DFT results

Crystal & System & Functional & Remark & ¹⁷O isotropic hfcc [MHz] & ¹⁷O hyperfine tensor eigenvalue closest to zero [MHz] & Principal ¹⁷O HFCC (middle in magnitude) [MHz] & ¹⁷O HFC tensor principal value of greatest magnitude [MHz] \\
\hline
a-InGaZnO4 obtained at a quenching rate of 3 K ps⁻¹ & O atom (neighbours Ga at 1.82 Å (which has 3 O), Zn at 1.96 Å (4 O), In at 2.19 Å (5 O); 1.95 Å from the defect) at an O vacancy (charge +1; the missing O was bonded to 3 Ga; nearest metals Ga at 1.9 Å, Ga at 1.9 Å, Ga at 2.2 Å, Ga at 2.9 Å and Zn at 3.4 Å) & HSE06 on r2SCAN geometries & not checked against measurements; a learned potential made the glass; this form is never the stable one in HSE06 & -30.0 & -16.3 & -16.9 & -56.7 \\